Computed values

Task: estimate the r2SCAN+U+rVV10 result for KCuCrCl₆ (space group No. 5).
Answer: energy above the ground-state hull 36 meV per atom and D_calc 2.69 g/cm³